According to r2SCAN+rVV10, La6Sb2TeSe3 in C2/m has a formation enthalpy of -1.96 eV/atom. At the DFT-r2SCAN level, Cr4BaS7 in P21/c shows a bulk/shear modulus ratio of 1.76, a longitudinal sound velocity of 5.19 km/s, a sound velocity v_T (shear mode) of 2.95 km/s, a Debye-averaged speed of sound of 3.28 km/s, a Debye temperature of 365 K and a minimal lattice thermal conductivity (k_min) of 0.86 W/(m·K). At the DFT-r2SCAN level, recoil-free γ-ray resonance absorption by iridium-193 in Ir4GdB4 in P42/n shows an Ir isomer shift δ (vs. Ir metal) of 0.11 mm/s. At the r2SCAN+rVV10 level, MgAg2SiSe4 in I-42m shows a mean Ag Bader volume of 23.4 Å³, a mean Mg Bader volume of 7.2 Å³, a mean Si Bader volume of 8.7 Å³ and a mean Se Bader volume of 33.9 Å³. At the r2SCAN+U level, Ba3Fe2RhO9 in P63mc shows a theoretical band gap E_g of 0.36 eV. At the r2SCAN+rVV10 level, Ag2BaSe2 in P-3m1 shows a formation enthalpy of -1.03 eV/atom. According to DFT-r2SCAN, NpZnKO5 in C2/c has an average QTAIM charge of K of 0.87 e, an average QTAIM charge of Zn of 1.39 e, an average QTAIM charge of Np of 2.96 e and an average QTAIM charge of O of -1.04 e. At the DFT-r2SCAN level, Au2MgSb in P4/mmm shows an ε′(633 nm) of 5.7 and an ε″(633 nm) of 26. According to DFT-r2SCAN, Zr4ZnN2S in P-6m2 has a formation enthalpy of -1.45 eV/atom. At the DFT-r2SCAN level, Sn2Pd4Sr in I4/mcm shows a reflectance trough wavelength of 450 nm and a reflectivity at the bottom of the spectral dip of 34 %. At the r2SCAN+rVV10 level, Ba6In2NF in Fm-3m shows a mean Ba Bader volume of 31.3 Å³, a mean In Bader volume of 59.7 Å³, a mean N Bader volume of 18.1 Å³ and a mean F Bader volume of 15.3 Å³. According to DFT-r2SCAN, Pd3EuB in Pm-3m has a mean Eu Bader volume of 17.3 Å³, a mean Pd Bader volume of 18.9 Å³ and a mean B Bader volume of 7.7 Å³.